At the r2SCAN level, Co4Si (space group No. 87) shows a net magnetization of 1.28 Bohr magnetons per atom.
At the r2SCAN+U level, Na2Cu(NO3)4 (space group No. 14) shows a net magnetization of 0.05 Bohr magnetons per atom.
At the r2SCAN level, Hf4Fe2Sn5 (space group No. 10) shows a net magnetization of 0.00 Bohr magnetons per atom.
At the r2SCAN level, Zr3CoNiIrAl3 (space group No. 174) shows a net magnetization of 0.07 Bohr magnetons per atom.
According to r2SCAN, Ca4MnN4 (space group No. 62) has a net magnetization of 0.00 Bohr magnetons per atom.
At the r2SCAN level, Rb3EuF7 (space group No. 8) shows a net magnetization of 0.45 Bohr magnetons per atom.
At the r2SCAN+U+rVV10 level, Ge3VCl9 (space group Cc) shows a net magnetization of 0.15 Bohr magnetons per atom.
According to r2SCAN+U+rVV10, NaMnI4 (space group No. 12) has a net magnetization of 0.67 Bohr magnetons per atom.
At the r2SCAN level, RbK2AgF6 (space group No. 14) shows a net magnetization of 0.20 Bohr magnetons per atom.
According to r2SCAN+rVV10, Ba6S5 (space group No. 12) has a net magnetization of 0.08 Bohr magnetons per atom.
At the r2SCAN level, K2NaNpO4 (space group P2/m) shows a net magnetization of 0.25 Bohr magnetons per atom.
According to r2SCAN, CoCrSe3 (space group No. 36) has a net magnetization of 0.84 Bohr magnetons per atom.
According to r2SCAN, CrFe6B2 (space group Immm) has a net magnetization of 1.20 Bohr magnetons per atom.
At the r2SCAN level, ordered Zr0.5Ti0.5Co (space group No. 123) shows a net magnetization of 0.48 Bohr magnetons per atom.
According to r2SCAN, Hf2CoGa (space group No. 11) has a net magnetization of 0.00 Bohr magnetons per atom.
According to r2SCAN+U+rVV10, Tl2WBr6 (space group No. 87) has a net magnetization of 0.00 Bohr magnetons per atom.
According to r2SCAN+rVV10, Li3CeTh2Te6 (space group No. 12) has a net magnetization of 0.00 Bohr magnetons per atom.
According to r2SCAN, Co7B3 (space group P63mc) has a net magnetization of 0.96 Bohr magnetons per atom.
According to r2SCAN, Y4Fe4Co12B3C (space group No. 187) has a net magnetization of 0.00 Bohr magnetons per atom.
According to r2SCAN, Hf2TiIn (space group No. 123) has a net magnetization of 0.00 Bohr magnetons per atom.
According to r2SCAN+rVV10, CuBe2Cl6 (space group C2/c) has a net magnetization of 0.00 Bohr magnetons per atom.
According to r2SCAN, Ba2Cu2F7 (space group P-1) has a net magnetization of 0.09 Bohr magnetons per atom.
According to r2SCAN, MgTiCoPt (space group F-43m) has a net magnetization of 0.00 Bohr magnetons per atom.
According to r2SCAN, VNi9Al2 (space group No. 123) has a net magnetization of 0.07 Bohr magnetons per atom.
According to r2SCAN+U, MgMnTeO6 (space group No. 163) has a net magnetization of 0.00 Bohr magnetons per atom.
At the r2SCAN level, Zr3Co8Zn (space group No. 160) shows a net magnetization of 0.78 Bohr magnetons per atom.
According to r2SCAN+rVV10, K3Bi3UTe8 (space group No. 166) has a net magnetization of 0.00 Bohr magnetons per atom.
At the r2SCAN level, K2EuNb2O7 (space group No. 139) shows a net magnetization of 0.00 Bohr magnetons per atom.
According to r2SCAN, CuMnOSe (space group No. 129) has a net magnetization of 0.00 Bohr magnetons per atom.
According to r2SCAN+U, Rb3Mn2F7 (space group No. 139) has a net magnetization of 0.00 Bohr magnetons per atom.
According to r2SCAN, CaGd2S2F4 (space group I4/mmm) has a net magnetization of 0.00 Bohr magnetons per atom.
According to r2SCAN, Sr8Al7 (space group No. 198) has a net magnetization of 0.19 Bohr magnetons per atom.